Calculated properties

cubic Ni4Mn3Al (space group Im-3m, cubic)
functional: MACE-MPA-0 (machine-learned potential)
ΔHf: -0.23 eV per atom

cubic ScTaFe2 (space group Fm-3m, cubic)
functional: SevenNet-l3i5 (machine-learned potential)
ΔHf: -0.25 eV per atom

rhombohedral V3AsO7 (space group R3m, rhombohedral)
functional: PBE+U
ΔHf: -2.24 eV per atom

trigonal FeSe2 (space group P-3m1, trigonal)
functional: PET-OMat-S (machine-learned potential)
remark: not the ground state; doubtful: it includes the strain energy of another functional's geometry
ΔHf: -0.22 eV per atom
expt.: FeSe2 (phase not stated): formation enthalpy = -108.7 kJ/mol (298.15 K, derived from measured decomposition enthalpy at 857 K, decomposition calorimetry)

Cd4Zn2S3Se3 (space group P3m1)
functional: MACE-MPA-0 (machine-learned potential)
ΔHf: -0.65 eV per atom

HfZrTiS6 (space group P3m1)
functional: r2SCAN
remark: doubtful: it includes the strain energy of another functional's geometry
ΔHf: -1.34 eV per atom

BaSrTi2O6 (space group P4/mmm)
functional: LDA
remark: doubtful: it includes the strain energy of another functional's geometry
ΔHf: -3.50 eV per atom

hexagonal ZrN (space group P63/mmc, hexagonal), relaxed from the NiAs structure type
functional: PBEsol
ΔHf: -1.60 eV per atom
expt.: ZrN (Fm-3m): formation enthalpy = -365.3 kJ/mol (298.15 K)

trigonal SnZn3O4 (space group P3m1, trigonal)
functional: PBEsol
remark: doubtful: it includes the strain energy of another functional's geometry
ΔHf: -1.28 eV per atom

trigonal TaW3S7Se (space group P3m1, trigonal)
functional: optB88-vdW
remark: doubtful: it includes the strain energy of another functional's geometry
ΔHf: -1.02 eV per atom

monoclinic PtSbS3 (space group C2/m, monoclinic)
functional: rev-vdW-DF2
ΔHf: -0.29 eV per atom

monoclinic BiMn2SbO6 (space group Cm, monoclinic)
functional: PBE
ΔHf: -1.43 eV per atom